First-principles data

formula  space group  system  method  result
Sb2As2Te9  C2221  no spin  r2SCAN  mass per unit volume 5.79 g cm⁻³; cohesive energy 2.42 eV atom⁻¹
Nb3TeI2Br2Cl3  Cm  -  r2SCAN+rVV10  mass per unit volume 5.06 g cm⁻³; cohesive energy 4.09 eV atom⁻¹
epsilon1-Cu3Ge  Pmmn  -  r2SCAN  mass per unit volume 8.84 g cm⁻³; E_hull (compound itself excluded from the hull) 15 meV atom⁻¹; cohesive energy 3.88 eV atom⁻¹; DOS at the Fermi level 0.26 per eV per atom
Ba2 O1 P2 Sr2  I4/mmm, no. 139  -  r2SCAN+rVV10  mass per unit volume 4.45 g cm⁻³; E_hull (compound itself excluded from the hull) -52 meV atom⁻¹; cohesive energy 4.45 eV atom⁻¹
zinc platinum oxide (ZnPt3O4)  P2/m, no. 10  -  r2SCAN  mass per unit volume 12.35 g cm⁻³; E_hull (compound itself excluded from the hull) 77 meV atom⁻¹; cohesive energy 4.43 eV atom⁻¹; DOS at the Fermi level 0.15 per eV per atom
intermetallic MnNi2Al3  P-3m1, no. 164  -  r2SCAN  mass per unit volume 5.55 g cm⁻³; E_hull (compound itself excluded from the hull) 59 meV atom⁻¹; cohesive energy 4.38 eV atom⁻¹; DOS at the Fermi level 0.35 per eV per atom
Ba3ZnSb2O9  P-3m1  -  r2SCAN  mass per unit volume 6.99 g cm⁻³; cohesive energy 4.87 eV atom⁻¹
Be1 P2 Si1  C222, no. 21  -  r2SCAN  mass per unit volume 2.46 g cm⁻³; E_hull (compound itself excluded from the hull) -151 meV atom⁻¹; cohesive energy 4.26 eV atom⁻¹
B1 Be4 C1  P4/mmm, no. 123  -  r2SCAN  mass per unit volume 2.22 g cm⁻³; E_hull (compound itself excluded from the hull) 91 meV atom⁻¹; cohesive energy 4.90 eV atom⁻¹; DOS at the Fermi level 0.14 per eV per atom
tantalum boride (Ta3B8)  Fmmm, no. 69  -  r2SCAN  mass per unit volume 9.93 g cm⁻³; cohesive energy 7.29 eV atom⁻¹; DOS at the Fermi level 0.17 per eV per atom
MgMn2F6  R3  -  r2SCAN+U  mass per unit volume 3.39 g cm⁻³; E_hull (compound itself excluded from the hull) 69 meV atom⁻¹
hafnium tantalum oxide (HfTa6O12)  Imm2, no. 44  -  r2SCAN  mass per unit volume 10.47 g cm⁻³; E_hull (compound itself excluded from the hull) 42 meV atom⁻¹; cohesive energy 7.49 eV atom⁻¹; DOS at the Fermi level 0.22 per eV per atom